Computed values

PBEsol gives IrCuAl2 (P4/mmm) (at 8 GPa) a V/N of 12.6 A^3/atom.
PBEsol predicts that NiSn4 (Ccce) has a V/N of 22.2 A^3/atom.
r²SCAN predicts that Pb2ZrHfO6 (R3m) has a V/N of 14.5 A^3/atom.
rev-vdW-DF2 gives MnPSe3 (manganese phosphorus triselenide) (R-3) (under an applied pressure of 8 GPa) a V/N of 19.2 A^3/atom.